orthorhombic TiCuBi [Pmma] by r2SCAN+rVV10 -> interband ε2 at 3 eV 15, interband ε2 at 5 eV 8.1
tetragonal NbNi9Si2 [P4/mmm] by r2SCAN meta-GGA -> interband ε2 at 3 eV 17, interband ε2 at 5 eV 8.7